Within r²SCAN, Ti6BBi2 (space group P-62m) is found to have a formation energy per atom of -0.4 eV per atom.
Ag2Br8Sr3 (space group C2/m, #12) was studied in r²SCAN+rVV10, where its formation energy per atom equals -1.7 eV per atom.
Cl5KNp (space group C2/c, #15) was studied in r²SCAN+U, where its formation energy per atom equals -2.1 eV per atom.
Pb3Te2At2 (space group C2/m) was studied in r²SCAN+rVV10, where its formation energy per atom equals -0.5 eV per atom.
Within r²SCAN+rVV10, Mo2Se4TaTe2 (space group P3m1, #156) is found to have a formation energy per atom of -0.6 eV per atom.
Within r²SCAN, Sn3Sr5 (space group I4/mcm, #140) is found to have a formation energy per atom of -0.8 eV per atom.
EuO8RbTe2 (space group C2/c, #15) was studied in r²SCAN, where its formation energy per atom equals -1.7 eV per atom.
Within r²SCAN, Bi3NSc5 (space group P63/mcm, #193) is found to have a formation energy per atom of -1.0 eV per atom.